Task: estimate the GGA-PBEsol result for AuSn$_{2}$Sb$_{2}$ (No. 41) (periodic 1/1 multilayer) (remark: doubtful: it includes the strain energy of another functional's geometry).
Answer: formation energy 0.0 eV atom⁻¹

Q: What does LDA give for PbSnSTe (No. 123)?
A: The formation energy is -0.3 eV atom⁻¹.

Q: What does MACE-MPA-0 (machine-learned potential) give for ScInAlGaO6 (R3) (2 + 2 superlattice)?
A: The formation energy is -2.6 eV atom⁻¹.

Task: estimate the LDA result for a sheet of HfSTe.
Answer: formation energy -1.2 eV atom⁻¹

Q: What does PET-OMat-S (machine-learned potential) give for CsRbSe (No. 129) (periodic 3/3 multilayer)?
A: The formation energy is -1.1 eV atom⁻¹.

Q: What does SCAN give for PdAuSn$_{4}$Bi$_{4}$ (No. 17) (periodic 2/2 multilayer) (remark: doubtful: it includes the strain energy of another functional's geometry)?
A: The formation energy is 0.0 eV atom⁻¹.

Task: estimate the SevenNet-l3i5 (machine-learned potential) result for SnHfO$_{4}$ (No. 65).
Answer: formation energy -2.6 eV atom⁻¹

Task: estimate the PET-OMAD-S+D3(BJ) (machine-learned potential) result for Al2SbAs (P-4m2) (3 + 3 superlattice).
Answer: formation energy -0.2 eV atom⁻¹

Q: What does GGA-PBE give for ScVAlAs (No. 6)?
A: The formation energy is -0.4 eV atom⁻¹.

Q: What does optB88-vdW give for In$_{4}$AlGaAs$_{4}$Sb$_{2}$ (No. 156) (periodic 1/1 multilayer) (remark: doubtful: it includes the strain energy of another functional's geometry)?
A: The formation energy is -0.2 eV atom⁻¹.

Task: estimate the GGA-PBEsol result for In$_{4}$Sb$_{3}$P (No. 215) (remark: doubtful: it includes the strain energy of another functional's geometry).
Answer: formation energy -0.1 eV atom⁻¹

Task: estimate the GGA-PBEsol result for Mg2SeSO2 (R3m) (1 + 1 superlattice).
Answer: formation energy -1.2 eV atom⁻¹

Task: estimate the r²SCAN result for CoNiTe$_{4}$ (No. 164) (periodic 1/1 multilayer) (remark: doubtful: it includes the strain energy of another functional's geometry).
Answer: formation energy -0.2 eV atom⁻¹

Task: estimate the GGA-PBEsol result for GaBiSb2Se6 (P1) (2 + 2 superlattice) (remark: doubtful: it includes the strain energy of another functional's geometry).
Answer: formation energy -0.2 eV atom⁻¹

Q: What does SevenNet-l3i5 (machine-learned potential) give for MgZnPI (No. 7) (periodic 2/2 multilayer)?
A: The formation energy is -0.6 eV atom⁻¹.

Task: estimate the r²SCAN result for In$_{6}$N$_{2}$P$_{2}$SbAs (No. 156) (periodic 2/2 multilayer) (remark: doubtful: it includes the strain energy of another functional's geometry).
Answer: formation energy 0.0 eV atom⁻¹

Task: estimate the PBE+D3 result for α-ThSi2-type lanthanum disilicide (No. 141) (remark: doubtful: it includes the strain energy of another functional's geometry).
Answer: formation energy -0.7 eV atom⁻¹
As measured, it has a formation enthalpy of -183 kJ/mol, or -0.633 eV/atom (298 K).

Q: What does GGA-PBE give for In$_{2}$GaAlO$_{6}$ (No. 146)?
A: The formation energy is -1.9 eV atom⁻¹.

Q: What does revPBE give for HfTiTa2Nb2C6 (P3m1) (2 + 2 superlattice) (remark: doubtful: it includes the strain energy of another functional's geometry)?
A: The formation energy is -0.7 eV atom⁻¹.

Q: What does GGA-PBEsol give for SnGeS$_{2}$ (No. 36)?
A: The formation energy is -0.4 eV atom⁻¹.

Q: What does LDA give for Ti$_{2}$SSe$_{2}$Te (No. 6) (remark: doubtful: it includes the strain energy of another functional's geometry)?
A: The formation energy is -1.0 eV atom⁻¹.

Task: estimate the PBE+D3(BJ) result for an isolated sheet of SnSSe.
Answer: formation energy -0.4 eV atom⁻¹

Q: What does GGA-PBEsol give for rhombohedral BiAlO$_{3}$?
A: The formation energy is -2.2 eV atom⁻¹.

Task: estimate the PET-OMAD-S (machine-learned potential) result for In$_{3}$As$_{2}$P (No. 156).
Answer: formation energy -0.2 eV atom⁻¹

Q: What does SevenNet-0 (machine-learned potential) give for BaSrO4 (Amm2) (1 + 1 superlattice)?
A: The formation energy is -1.8 eV atom⁻¹.

Task: estimate the r²SCAN result for CsSnClIBr (No. 123) (periodic 2/2 multilayer).
Answer: formation energy -1.4 eV atom⁻¹

Task: estimate the GGA-PBE result for Ni$_{2}$Pt$_{2}$GeSi$_{3}$ (No. 6) (periodic 2/2 multilayer).
Answer: formation energy -0.5 eV atom⁻¹

Q: What does LAK give for InGaAlAs$_{3}$ (No. 6) (periodic 1/1 multilayer) (remark: doubtful: it includes the strain energy of another functional's geometry)?
A: The formation energy is -0.5 eV atom⁻¹.

Q: What does GGA-PBE give for ZrSnHf$_{2}$O$_{8}$ (No. 65) (periodic 2/2 multilayer)?
A: The formation energy is -3.0 eV atom⁻¹.

Task: estimate the r²SCAN result for Co2PdPtNi2 (P3m1) (1 + 1 superlattice) (remark: doubtful: it includes the strain energy of another functional's geometry).
Answer: formation energy 0.0 eV atom⁻¹

Q: What does MACE-MPA-0 (machine-learned potential) give for FePdNi$_{2}$ (No. 123)?
A: The formation energy is -0.1 eV atom⁻¹.

Q: What does PET-OMAD-S+D3(BJ) (machine-learned potential) give for HfSnCl$_{8}$ (No. 3) (periodic 1/1 multilayer)?
A: The formation energy is -1.5 eV atom⁻¹.